First-principles data

| compound | case | theory | remark | relaxed vacancy–Zr nearest-neighbor distance [Å] | relaxed vacancy–Ru nearest-neighbor distance [Å] | relaxed vacancy–O nearest-neighbor distance [Å] | relaxed vacancy–Al nearest-neighbor distance [Å] | equilibrium distance from the moved O to the nearest Ru [Å] | distance from the moved O to the nearest O (after relaxation) [Å] |
|---|---|---|---|---|---|---|---|---|---|
| Pca2_1 ZrO2(001) ferroelectric capacitor with RuAl(110) top and bottom electrodes in short circuit | 8 cation planes thick, CsCl-type RuAl strained to fit the film, abrupt single-domain model, polarization counted from cubic fluorite, polarized from bottom to top, with one O moved from the film's outermost layer into the electrode at the bottom interface, one per 80 Å², neutral cell | r²SCAN+rVV10 | not checked against measurements | 2.24 | 1.95 | 2.46 | 1.96 | 2.12 | 2.65 |